Simulation summary

1. Rh4La2MgSi3 in P-4m2, No. 115, neutral Rh on the Si site (Rh_Si) (5-fold site), vs. pure elements, 30 atoms/cell: vdW-DF (remark: doubtful: it includes the strain energy of another functional's geometry) defect formation energy 1.66 eV
2. GeBi2Se4 in Cm, No. 8: r2SCAN+rVV10 a 7.055 Å, b-axis lattice constant 4.072 Å, unit-cell edge length c 13.53 Å, D_calc 7.000 g/cc, avg. NN distance rNN 2.818 Å, average distance d_avg from Bi to the 6 nearest atoms 2.957 Å
3. Y2C electride, neutral C vacancy defect (Vac_C), C-rich limit, 36-atom supercell: MACE-MPA-0 (machine-learned potential) defect formation energy 1.24 eV
4. defect chalcopyrite Al2HgS4, Zn incorporated on the Al sublattice (Zn_Al) (site 2 of 2), on 1 of 16 sublattice sites: MACE-MPA-0+D3(BJ) (machine-learned potential) substitution energy E_sub 1.69 eV
5. NbYAsO in P4/nmm, No. 129, neutral Nb vacancy defect (Vac_Nb), 32 atoms/cell: r2SCAN+rVV10 mean density of states in a window of roughly ±0.4 eV centred on EF 0.304 states/eV per atom
6. Al3PAs2 in P63mc, (10-10) surface, 3.4 Å film: DFT-HSE06 computed band gap 3.31 eV
7. (010)-oriented In2RuMg surface in Cmcm, No. 63, film thickness 10.5 Å: HSE12s work function 3.11 eV
8. Ni3RhCa2Sb4 in P-4m2, No. 115, neutral Sb vacancy defect (Vac_Sb) (site 3 of 3), vs. pure elements, 30 atoms/cell: PET-OMat-S (machine-learned potential) defect formation energy 2.83 eV
9. Ca6Ag16N in Im-3m: DFT (LDA) mean density of states in a window of roughly ±0.4 eV centred on EF 0.369 states/eV per atom
10. Y3Ca3P3Te2S in Cm, No. 8: GLLB-SC (remark: doubtful) average electron effective mass 0.35 mₑ
11. AlV2F9 in P-3m1, No. 164, Mn incorporated on the vanadium sublattice (Mn_V), on 1 of 6 sublattice sites: DFT-PBEsol mean density of states in a window of roughly ±0.4 eV centred on EF 0.443 states/eV per atom, spin polarisation in the vicinity of the Fermi level 100 %, net spin magnetic moment per cell 14 μB, maximum spin magnetic moment on a single atom 4.112 μB
12. Ga2Zn2MgSr in C2/m, No. 12: DFT (LDA) mean density of states in a window of roughly ±0.4 eV centred on EF 0.399 states/eV per atom
13. CoMn2Ge in F-43m, No. 216, Mg incorporated on the Co sublattice (Mg_Co), on 1 of 8 sublattice sites: DFT-r2SCAN (remark: doubtful: the run may have ended in a false, metastable or unconverged electronic or spin state) substitution energy E_sub 1.40 eV
14. (11-20)-oriented Cu2SrBaSi2 surface in P-3m1, No. 164, film thickness 4.1 Å: DFT (LDA) (remark: doubtful: it includes the strain energy of another functional's geometry) surface formation energy 1.13 J m-2
15. Sn3MgCa4 in C2/c, No. 15, neutral N at an interstitial site (N_i), vs. pure elements, 32 atoms/cell: OFR2 (remark: doubtful: it includes the strain energy of another functional's geometry) defect formation energy -0.25 eV
16. (010)-oriented ZnHg3S4 surface in Cm, No. 8, film thickness 4.0 Å: DFT-r2SCAN surface formation energy 0.23 J m-2
17. GaNi6Mn in P-6m2, No. 187: DFT-r2SCAN (remark: doubtful) bulk modulus 193 GPa
18. YLiS2 in I41/amd, No. 141, neutral interstitial Li (Li_i), vs. pure elements, 32 atoms/cell: DFT-PBEsol defect formation energy 0.09 eV
19. (0001)-oriented NiMgO3 surface in R-3, No. 148, film thickness 18.0 Å: rVV10 (remark: doubtful: it includes the strain energy of another functional's geometry) surface formation energy 1.25 J m-2
20. HfAu6In in C2/m, neutral Au-on-In antisite, 32-atom cell, from the pure elements: DFT-r2SCAN defect formation energy 0.60 eV
21. In6P5As in C2, (100) surface, 18.8 Å film: DFT-HSE06 valence band maximum below the vacuum level 5.52 eV
22. IrRuO4 in Cmmm, No. 65, Cl incorporated on the O sublattice (Cl_O) (next to 2 Ir and 1 Ru), on 1 of 16 sublattice sites: DFT-HSE06 substitution energy E_sub 2.74 eV
23. Sb6S4Te5, nanosheet: DFT (LDA) (remark: doubtful) valence band maximum below the vacuum level 5.28 eV
24. SnAgAsTe3 in P21/m, No. 11, Si incorporated on the As sublattice (Si_As), 12.5% Si substitution: DFT-HSE06 computed maximum gap around the Fermi energy 0.367 eV, computed energy gap between occupied and unoccupied states 0.000 eV